According to DFT-HSE06, Y2Ge3N4 (P-421m) has a magnetic moment per atom of 0.00 Bohr magnetons per atom. According to r²SCAN+rVV10, orthorhombic MgZnBeS3 (Pmn2_1) has a cell volume per atom of 17.1 Å^3/atom. At the r²SCAN+U+rVV10 level, triclinic HoCoFeCl7 (P-1) (remark: 4f moments left out; the magnetic order is undecided) shows a maximum local moment m_max of 3.60 μ_B, a saturation magnetic polarisation J_s of 0.00 T and an energy advantage of parallel spin alignment over the best alternative arrangement of -1 meV per magnetic atom. According to r²SCAN+U, monoclinic Ni2ZrO4 (P2_1/c) has a magnetic moment per atom of 0.00 Bohr magnetons per atom.